DFT results

## a single Mn adatom on Ir(111) under 3% of biaxial tension
r2SCAN+rVV10 results
remark: the program warned about an electronic state
closest Ir separation at the diffusion saddle point (lowest-barrier hop): 2.45 Å
zTS − z_top(clean) for the lowest-barrier hop: 1.94 Å
Bader charge at the saddle point of the lowest-barrier hop: 0.81 e
adatom spin moment magnitude (Hirshfeld) at the lowest-barrier hopping saddle point: 4.49 μ_B